crystal & case & theory & remark & ground-state IAO charge of C [e] \\
\hline
SiO2 on the polar faces of 4H-SiC (model 4) & C atom (bonded to 1 C at 1.65 Å and 3 Si at 1.91 to 1.94 Å; 1.3 Å from the defect's centre; 1.3 Å into the 4H-SiC from the interface at the Si face (0001) of 4H-SiC) at a regular C-C bond with added O (charge 0; 0.5 Å into the 4H-SiC from the interface at the Si face (0001) of 4H-SiC) in a stack & HSE06 & one small model of the interface; a bond of the stack has broken; the named bond stays whole, and another breaks & -0.81 \\